DFT results

crystal; symmetry; method; result
Li-Pd-Pt-Zn compound LiPdPtZn; F-43m, No. 216; DFT (r2SCAN); "E_hull (compound itself excluded from the hull) -4 meV atom⁻¹; density of states at the Fermi level 0.17 per eV per atom"
KAlTe2; I4/mcm; r2SCAN+rVV10; E_hull (compound itself excluded from the hull) -84 meV atom⁻¹